First-principles data

r²SCAN run on CaMnWO₆ in No. 149 finished: energy of formation = -2.55 eV per atom
DFT-LDA run on Hg₂Mg₄S₂Te₃Se in No. 8 (remark: doubtful: it includes the strain energy of another functional's geometry) finished: energy of formation = -0.80 eV per atom
r²SCAN run on LiRuBi₂O₆ in No. 146 (remark: not the ground state; doubtful: it includes the strain energy of another functional's geometry) finished: energy of formation = -1.42 eV per atom
PET-OMAD-S (machine-learned potential) run on Mg₂RuGa in No. 194 finished: energy of formation = -0.19 eV per atom
DFT-LDA run on Bi₆S₂Te₇ in No. 12 (remark: doubtful: it relaxed to a cell whose proportions differ from the given one's by over 8%) finished: energy of formation = -0.26 eV per atom
r²SCAN run on LaAuS₂ in No. 7 finished: energy of formation = -1.58 eV per atom
r²SCAN+SOC run on In₃PAs₂ in No. 44 (remark: doubtful: it includes the strain energy of another functional's geometry) finished: energy of formation = -0.38 eV per atom
MACE-MPA-0 (machine-learned potential) run on Ca3Ga2O6 in I4/mmm finished: energy of formation = -2.57 eV per atom
PET-MAD-S 1.6 (machine-learned potential) run on Ti₃Sb in No. 223 finished: energy of formation = -0.46 eV per atom
SOGGA run on Fe₂Pt₃Co₇ in No. 12 (remark: doubtful: it includes the strain energy of another functional's geometry) finished: energy of formation = -0.04 eV per atom
DFT-LDA run on C₃H₅AuFN in No. 11 (remark: doubtful: it includes the strain energy of another functional's geometry) finished: energy of formation = -0.22 eV per atom
PET-OMat-S (machine-learned potential) run on Hf₃Al in No. 223 finished: energy of formation = -0.16 eV per atom
MS-PBEl run on Ru₁₁Si₅ in No. 221 (remark: doubtful: it includes the strain energy of another functional's geometry) finished: energy of formation = -0.18 eV per atom
r²SCAN+rVV10 run on SrGe₂P₂ in No. 166 (remark: doubtful: it includes the strain energy of another functional's geometry) finished: energy of formation = -0.47 eV per atom
r²SCAN+rVV10 run on CoSeCl in C2/m finished: energy of formation = -0.66 eV per atom
r²SCAN+D3(BJ) run on TiPt2SSe5 in Cm finished: energy of formation = -0.73 eV per atom
LAK run on CdSbP in C2 (remark: doubtful: it includes the strain energy of another functional's geometry) finished: energy of formation = -0.07 eV per atom
r²SCAN+D3(BJ) run on SrVI₄ in No. 10 finished: energy of formation = -1.58 eV per atom
GGA-PBEsol run on Co₂Si₃ in No. 116 finished: energy of formation = -0.43 eV per atom
GGA-PBEsol run on YLuTi2O6 in P-3m1 finished: energy of formation = -3.30 eV per atom
r²SCAN+D3(BJ) run on Mo2Se3Te in Cm finished: energy of formation = -0.53 eV per atom
DFT-LDA run on Zr3S4Te2 in P3m1 (remark: doubtful: it includes the strain energy of another functional's geometry) finished: energy of formation = -1.41 eV per atom
SCAN run on SrCaO₂ in No. 164 (remark: doubtful: it includes the strain energy of another functional's geometry) finished: energy of formation = -3.02 eV per atom
MS-B86bl run on In5N3As2 in I4/mmm (remark: doubtful: it includes the strain energy of another functional's geometry) finished: energy of formation = 0.55 eV per atom
RPA@r²SCAN run on B₄N₃P in No. 38 finished: energy of formation = -0.60 eV per atom
r²SCAN run on Sc₂Hf₃Fe in No. 194 finished: energy of formation = 0.17 eV per atom
r²SCAN+D3(BJ) run on Hf₂VSe₄Te₂ in No. 156 (remark: doubtful: it includes the strain energy of another functional's geometry) finished: energy of formation = -1.03 eV per atom
GGA-PBEsol run on Pb₄SSeTe₂ in No. 74, Imma ordered phase, 46% dissimilar pairs finished: energy of formation = -0.45 eV per atom
PET-OMat-S (machine-learned potential) run on NbZrSTe3 in P3m1 (remark: doubtful: it includes the strain energy of another functional's geometry) finished: energy of formation = -0.74 eV per atom
LAK run on Sc3Cu in Pm-3m (remark: doubtful: it includes the strain energy of another functional's geometry) finished: energy of formation = 0.08 eV per atom
r²SCAN run on HgTa2O6 in P42/mnm finished: energy of formation = -2.48 eV per atom
r²SCAN+D3(BJ) run on In₃B₂AsSb₄ in No. 44 finished: energy of formation = 0.22 eV per atom